Calculated properties

ZrRhBi (F-43m), -1% biaxial strain in the (001) plane by optB88-vdW -> calculated smallest direct gap 1.050 eV
Al3 Ca1 Ir1 (No. 107) by PBEsol -> bulk modulus 83 GPa
Ni1 P4 Ru4 Zn3 (No. 215) by r2SCAN -> volume 13.9 Å³/atom
La2 Ni1 Zn1 (No. 38), +3% (001) biaxial strain by PBEsol (remark: without LO-TO splitting) -> top optical phonon 168 cm-1
Al2 As5 B1 Ga1 In1 (No. 8), +1% (001) biaxial strain by r2SCAN (remark: without LO-TO splitting) -> top optical phonon 581 cm-1
As1 Ga2 O8 Ta1 (No. 65), -3.6% (010) biaxial strain by r2SCAN -> lowest optical phonon at the zone centre (negative if imaginary) -112.2 cm⁻¹, mean electronic relative permittivity 4.282, long-wavelength refractive index (mean over directions) 2.069
Cu4 Mg2 Pt1 Rh1 (No. 139) by MS-B86bl -> volume 13.4 Å³/atom
C3 Sn7 (No. 44) by PBEsol -> volume 22.1 Å³/atom